DFT results

Formula, System, Theory, Remark, Result
a free-standing (111) film of 5 cation layers cut from non-polar orthorhombic (Pbcn) HfO2, "indexed on a 4.9 × 5.7 × 5.2 Å cell, at -3% biaxial strain, bare", PBEsol on r2SCAN+rVV10 geometries, not checked against measurements, energy of the corresponding bulk at the same strain with respect to unstrained monoclinic (P21/c) bulk 195.3 meV per cation
unsupported 5-cation-layer (111) slab cleaved from ferroelectric o-Hf0.5Zr0.5O2 (Pca21), "polar axis c, Hf and Zr in alternate planes, at -1.5% biaxial strain, bare", r2SCAN on r2SCAN+rVV10 geometries, not checked against measurements, energy of the corresponding bulk at the same strain with respect to unstrained monoclinic (P21/c) bulk 79.9 meV per cation; vacuum level difference between the polar faces (positive minus negative) -2.16 eV